First-principles data

Calculations on ε-TiO (+4.5% biaxial strain parallel to (0001)) with DFT-PBEsol yield a theoretical energy band gap of 0.00 eV. With PET-OMat-S (machine-learned potential), we obtain for LaZr₂Ga₂ [I4/mmm] a volume of 23.8 Å³ per atom.